Calculated properties

- free-standing (001) slab of polar orthorhombic (Pca21) ZrO₂ with 8 cation layers, polar axis c, with 1 × (F⁻ added on the positive face and O replaced by F on the negative face) per 27 Å² cell: LDA on r2SCAN+rVV10 geometries (remark: not checked against measurements; rough, as the bare film leaves this phase) reaction energy per pair of surface charges added to the bare film, consuming HF and releasing H₂O (negative = favorable) -2.456 eV
- free-standing (001) slab of polar orthorhombic (Pca21) Hf₀.₅Zr₀.₅O₂ with 6 cation layers, polar axis c, Hf and Zr in alternate planes, with 1 × (OH⁻ added on the positive face and H⁺ added on the negative face) per 26 Å² cell: LDA on r2SCAN+rVV10 geometries (remark: not checked against measurements; rough, as the bare film leaves this phase) adsorption energy ΔE_ads of H₂O on the bare slab, normalized per pair of surface charges added (negative if stabilizing) -1.998 eV
- slab model of the tetragonal HfO₂ (110) surface (P42/nmc, free-standing, 6 cation layers), indexed on a 3.6 × 3.6 × 5.2 Å cell, with 2 H2O taken up on each face per 26 Å² cell: PBEsol on r2SCAN+rVV10 geometries (remark: the same calculation in r2SCAN+rVV10 missed its lab check; it may have no barrier to the lower form; the bare film was held to its symmetry; only metastable) binding energy per adsorbed H₂O relative to the pristine film (negative for favorable binding) -1.828 eV